DFT results

| crystal | space group | system | theory | remark | result |
|---|---|---|---|---|---|
| bilayer of GaSe-type Ga2SeTe (Te-Ga-Ga-Se from the bottom) on ZrSe2 in AbC BaaB stacking | - | registry given bottom first, anions in caps, strained to a shared lattice constant a | optB86b-vdW | not checked against measurements; rough, as the gap is nearly or fully closed; a negative gap means that bands overlap | theoretical band gap -0.02 eV |
| amorphous indium-zinc oxide (2:1 In:Zn) | - | O atom (bonded to 3 In and 1 Zn at 1.97 to 2.25 Å), defect-free, melt-quenched sample 6 | r²SCAN with semicore states | such values missed their lab check; a learned potential made the glass | ¹⁷O quadrupolar coupling constant C_Q 2.13 MHz |
| amorphous gallium-zinc oxide (2:1 Ga:Zn) | - | O atom (bonded to 1 Ga and 2 Zn at 1.83 to 1.98 Å), defect-free, melt-quenched sample 6 | LAK on r²SCAN geometries | such values missed their lab check; a learned potential made the glass | ¹⁷O quadrupolar coupling constant C_Q 4.91 MHz |
| rhodium aluminide (RhAl) | Pm-3m, #221 | vacancy-assisted platinum migration, substitutional on the Al site, paired with V_Al | RPBE on r²SCAN geometries | the same calculation in r2SCAN missed its lab check; an upper bound | E_a for diffusion at constant c_v 2.42 eV |
| elemental tantalum (Ta) | Im-3m, #229 | palladium hopping between interstitial positions | RPBE on r²SCAN geometries | the same calculation in r2SCAN missed its lab check | height of the highest saddle point above the substitutional configuration of the diffusing atom 4.14 eV |
| (001) surface of CuCl2 | - | reaction Cu(CNCH3)2* + 2 Cl* → Cu vacancy + CuCl2(CNCH3)2(g) at a top Cu atom (originally bonded to 4 Cl), 1.67 nm² surface cell | r²SCAN+rVV10 | not checked against measurements; a lower magnetic state may exist; a state may be metastable; another spin state is close in energy | desorption energy of the volatile etch product 2.39 eV |
| orthorhombic germanium(II) selenide | - | silver substitutional on germanium (Ag_Ge) | hybrid DFT (HSE06) | a further charge may be stable | q_max (stable charge states) 0.00 e; lowest value of q among the stable charge states -1 e |
| aqueous cleavage of the Si-O bond of SiF-O at a corner of the prism Si6O9, on the edge between its two triangles, whose other corners bear H (a cluster model of SiO2) by HF2⁻ | - | 3 extra explicit H2O, [etchant] = 1 M, associative pathway | ωB97M-V/SMD//B3LYP-D4 | this method missed its lab check | gas-phase electronic component of the free-energy barrier at 25 °C -78.2 kJ mol⁻¹; ΔΔG‡_solv (continuum model, 25 °C) 49.6 kJ mol⁻¹; vibrational zero-point term in the activation Gibbs energy at T = 25 °C 9.4 kJ mol⁻¹; thermal enthalpy term in the activation free energy at 25 °C 2.2 kJ mol⁻¹; entropy correction (-TΔS) to the Gibbs activation energy at 25 °C 52.2 kJ mol⁻¹ |
| single Al adatom at a square-microfacet (A-type) step on the Ni(111) surface | - | - | RPBE | the same calculation in r2SCAN+rVV10 missed its lab check on metal adatoms | adsorption energy at the step foot, relative to the free atom (negative = bound) -4.357 eV |
| gas-phase dissociative electron attachment e⁻ + Zr(GeH3)(NMe2)3 → Zr(NMe2)3⁻ + GeH3 | - | - | ωB97M-V//ωB97X-D3(BJ) | not checked against measurements | thermochemical reaction threshold ΔE(0 K) 2.84 eV |
| 4H-carborundum | - | titanium substitutional on silicon paired with the nitrogen interstitial (Ti_Si–N_i), 4H polytype, charge +2, spin 1/2, on the quasi-cubic site of Si, about Cs symmetry, nucleus: C with 3 Si at 1.85 to 1.87 Å and 1 Ti at 1.96 Å, 2.71 Å from the atom with the most spin, mean of 2 alike | r²SCAN on HSE06 geometries | - | spin-up minus spin-down electron count in the atom's Voronoi cell 0.033 electrons |
| Al(CH3CH(CH2)CH3)2Cl adsorbed on Al/Cu-terminated θ-CuAl2(101) | - | - | rev-vdW-DF2 | - | change in zero-point energy upon adsorption -0.01 eV; Bader charge on the adsorbate (net) -0.29 e; Δφ on adsorption at 1.88 nm² per adsorbate -0.02 eV; highest harmonic vibrational frequency of the adsorbate 3000 cm-1 |
| HCl* decomposition into Cl* and H* on the Si-terminated (111) surface of CoSi2 precovered with 5.4 N atoms per nm² | - | surface cell area 1.12 nm² | harmonic transition-state theory on optB88-vdW//rev-vdW-DF2 | the same calculation in rev-vdW-DF2 missed its lab check on clean surfaces' barriers; the surface itself rearranges; the layer rearranges into a lower form than its reference; an adsorbed state may be short-lived; only a state on top of the layer, and a chemisorbed one may have been missed; counts from the reactant's rearranged layer; may include a further rebuilding of the surface; the layer is metastable | log10(k_1/s⁻¹), forward step, T = 200 °C 10.5; log10(k_1/s⁻¹), forward step, T = 300 °C 10.8; log10(k_1/s⁻¹), forward step, T = 400 °C 11.0 |
| BiSbTe3 | P2/m, #10 | vanadium substitutional on bismuth, alloy with an ordered atomic arrangement | r²SCAN+rVV10 | - | number of unpaired electrons (q = 0) 2; number of unpaired electrons (q = -1) 3; local magnetic moment on the V atom in charge state 0, within its PAW sphere 2.26 μB; local magnetic moment on the V atom in charge state -1, within its PAW sphere 2.55 μB |
| the first transition state in the aqueous cleavage of the Si-N bond of SiF3-NHSiH3 (a cluster model of silicon nitride) by HF | - | no further explicit waters, etchant at 1 mol/L, associative path; at this point: Si-F forms and H transfer | ωB97M-V/SMD//B3LYP-D4 | - | Wiberg bond order between the central Si and the leaving N 0.64; net atomic charge of the silicon centre from intrinsic atomic orbitals 2.10 e; partial charge on the leaving nitrogen from intrinsic atomic orbital analysis -1.04 e; WBI(Si–F, forming) 0.15 |
| amorphous ZrO2 | - | one triplet O2 molecule, at one cell's lowest site, centred 2.26 Å from the nearest atom of the undisturbed glass, closest contact O to O 2.31 Å | rev-vdW-DF2 on r²SCAN+rVV10 geometries | not checked against measurements; a learned potential made the glass; the search can miss sites where the gas takes an electron or reacts | E_sol (vs. free gas, < 0 if bound) 0.70 eV |
| α-aluminum(III) oxide | - | iridium substitutional on aluminum (Ir_Al), q = +1, S = 1/2, approximately C3 symmetry | hybrid DFT (HSE06) | - | summed spin population Σρ(Al) 0.01 electrons; summed spin population Σρ(Ir) 0.72 electrons; summed spin population Σρ(O) 0.27 electrons |
| gallium mononitride (GaN) | P63mc, #186 | N PKA, wurtzite phase, PKA bonded to 4 Ga, 192 atoms, T = 0 K, launched ~3° off [000-1] and 3° off the vector to a bonded neighbor, aimed to miss the Ga atom 1.9 Å ahead by 0.1 Å | r²SCAN molecular dynamics | - | max. PKA displacement (E_PKA = 35.7 eV) 1.88 Å; max. PKA displacement (E_PKA = 42.8 eV) 1.94 Å; max. PKA displacement (E_PKA = 51.4 eV) 3.06 Å; max. PKA displacement (E_PKA = 61.6 eV) 3.23 Å |
| amorphous In-Ga-Zn oxide (In:Ga:Zn = 3:2:1) | - | O atom (bonded to 1 Ga and 3 Zn; 2.60 Å from the defect) at an O vacancy with one H 2.9 Å away (charge -1; as H on metal; the missing O was bonded to 1 In, 1 Ga and 2 Zn; the metals nearest to the vacant site are Ga at 1.7 Å, In at 1.9 Å, Zn at 2.2 Å, Zn at 2.3 Å and In at 3.6 Å) | DFT (r2SCAN) | such values missed their lab check; a learned potential made the glass; it may ionize in a larger cell; metals trap two of the electrons, and in HSE06 such forms are almost never as stable as charge +1; the sign means little, as η is near 1 | ¹⁷O quadrupolar coupling constant C_Q 2.40 MHz; EFG asymmetry parameter η 0.99 |
| H:3C-SiC(001) (2×1 reconstruction) | - | neutral Ge atom on Si's site, 1.52 nm² surface cell | r²SCAN+rVV10 | - | average Ge–host bond length in the topmost atomic layer 2.47 Å; mean Ge–host bond length at a layer-3 site between the dimer rows 1.96 Å; mean host–Ge bond length for substitutional Ge in the third atomic layer under a dimer row 2.45 Å; average length of the Ge–host bonds in the ninth atomic layer 1.95 Å |
| amorphous multicomponent oxide with In, Ga and Zn cations in a mole ratio of 5:1:3 | - | O atom (bonded to 3 In and 1 Zn; 2.57 Å from the defect) at an O vacancy with one H 3.7 Å away (charge +1; as H on metal; the missing O was bonded to 3 In and 1 Zn; the metals nearest to the vacant site are Zn at 1.6 Å, In at 2.1 Å, In at 2.6 Å, Zn at 3.0 Å and In at 3.0 Å) | LAK on r²SCAN geometries | such values missed their lab check; a learned potential made the glass | ¹⁷O quadrupolar coupling constant C_Q 2.16 MHz |
| amorphous indium-zinc oxide (5:1 In:Zn) | - | In atom (bonded to 5 O; 3.84 Å from the defect) at interstitial H (charge -1; as H on metal; nearest metals In at 1.8 Å, In at 1.9 Å, In at 3.0 Å, In at 3.5 Å and Zn at 3.6 Å) | DFT (r2SCAN) | such values missed their lab check, which had only other elements; a learned potential made the glass; usually not the lowest form at this charge; the sign means little, as η is near 1 | quadrupole coupling constant C_Q of ¹¹⁵In 202 MHz; EFG asymmetry parameter η 0.96 |
| free-standing (-111) slab of monoclinic (P21/c) ZrO2 with 6 cation layers | - | unpassivated slab, 1 Sn in place of Zr per 44 Å² in-plane cell, dopants in the second cation plane from the surface | r²SCAN+rVV10 | not checked against measurements | solution energy (taking up rutile SnO2 and giving off monoclinic ZrO2) 0.482 eV per Sn; vacuum-level offset of the doped film minus that of the undoped film (dopant-side face relative to the opposite face) -0.01 eV |
| α-cristobalite SiO2(101) with 4.9 single silanols per nm² | - | band of the bend of OH bonded to Hf and In (one mode per cell) at the reacting site after the step Hf-O-H* + InMe3 → Hf-O-InMe2* + CH4 (earlier: HfCl4 binds at O-H and loses Cl as HCl, then H2O replaces the grafted group's Cl with OH, releasing HCl (three times)), 1.6 nm² cell | DFT (PBEsol) | not checked against measurements; noisy force constants; the product may have lower forms | per-cell infrared absorption intensity for light polarized normal to the surface 0.8 km/mol |
| ordered Mg0.75Cd0.25Te | P-43m, #215 | hafnium substitutional on magnesium (Hf_Mg), alloy with an ordered atomic arrangement | DD-RSH-CAM | - | zero-phonon line for electron capture in charge state +2 1.70 eV; Franck–Condon relaxation energy on electron trapping by the +2 charge state 0.24 eV; mean energy of the phonons coupled to electron capture by a center of charge +2 22 meV; lower bound on the electron–phonon coupling strength (Huang–Rhys S) for electron capture at defect charge +2 10.6; classical barrier for nonradiative electron capture in the +2 charge state 2.25 eV; emission peak energy for radiative electron capture in charge state +2 1.46 eV |
| Zr(CH3C(CH2)CH3)Cl3 adsorbed on Al-terminated D023-ZrAl3(110) | - | - | RPBE//rev-vdW-DF2 | the same calculation in rev-vdW-DF2 missed its lab check | formation energy w.r.t. Zr(s) + CH4(g) + HCl(g) + H2(g) -1.34 eV |
| tantalum(III) nitride (TaN) | P-6m2, #187 | WC-type, uniaxial compression along [0001], other stress components relaxed | DFT (r2SCAN) | past the first instability in r2SCAN | stiffness of the softest long-wavelength acoustic mode at 20% compressive strain 19.1 GPa |
| ordered Hf0.5Zr0.5O2 | Pc, #7 | rhodium substitutional on hafnium (Rh_Hf), polar orthorhombic phase, Hf and Zr in alternate (001) planes, charge +1, spin 1, about C1 symmetry, nucleus: O with 1 Rh at 1.96 Å and 2 Zr at 2.06 to 2.21 Å, 1.96 Å from the atom with the most spin | DD-PBE0 on HSE06 geometries | - | isotropic hyperfine parameter a for ¹⁷O -6.12 MHz; ¹⁷O dipolar hyperfine coupling T (A∥ = a_iso + 2T) -4.92 MHz; eQV_zz/h at the ¹⁷O nucleus -7.41 MHz; spin-up minus spin-down electron count in the atom's Voronoi cell 0.043 electrons |
| a shorted capacitor of polar (Pca21) Hf0.5Zr0.5O2 (001) between N-ended TiN(111) electrodes | - | 8 cation planes thick, ordered alloy, rock-salt TiN strained to fit the film, abrupt single-domain model, polarization counted from cubic fluorite, with 1 O added for each outermost cation at its top interface, polarized away from the top interface | r²SCAN+rVV10 | not checked against measurements; an electrode reconstructed; sensitive to spin; an electrode reconstructed in the reference capacitor | change in electron barrier height at the top interface relative to the stoichiometric interface 1.05 eV |
| a-SiO2 with OH:Si = 1:6 (Si36O75H6 cell) | - | reaction Si-O + HBr → Si-Br + H-O of one molecule with one Si-O bond, lowest among the bonds of this kind examined | r²SCAN on r²SCAN+rVV10 geometries | barely checked against measurements; the glass is a bond-switching model; probably about 0.2 eV too low, to judge by coupled cluster on molecules; a higher saddle may lie on the way | reaction barrier measured from the free molecule and the empty glass 0.94 eV |
| F-adsorbed Au(100) (θ = 5.9 F/nm², initially adsorbate-free surface) | - | 1.34 nm² surface cell | r²SCAN+rVV10 | - | mean net atomic charge (Bader) of added F with 2 Au neighbors -0.61 e; r(F-Au), average bond length for added F atoms bonded to 2 Au 2.163 Å |
| amorphous multicomponent oxide with In, Ga and Zn cations in a mole ratio of 1:4:1 | - | O atom (bonded to 3 Ga at 1.84 to 1.97 Å), defect-free, melt-quenched sample 7 | r²SCAN with semicore states | such values missed their lab check; a learned potential made the glass | ¹⁷O quadrupolar coupling constant C_Q 4.74 MHz |